alpha-quartz SiO2 (P3221), P on Si's site next to interstitial H, net spin 1 μB at charge -1 and 0 μB at charge -2, in a metastable form at charge -2 by HSE06 (remark: one charge is never the lowest (negative U); a lower electronic state was found; the pair isn't bound at some charges; one vibration describes it poorly; such values missed their lab check) => Huang-Rhys parameter for charge state -1, from the relaxed geometry of charge state -2 61, effective phonon energy at charge -1, -1/-2 configuration coordinate 37 meV, Huang-Rhys parameter for charge state -2, from the relaxed geometry of charge state -1 85, effective phonon energy at charge -2, -1/-2 configuration coordinate 22 meV, free-to-bound emission linewidth at 0 K (hole capture in charge state -2) 0.61 eV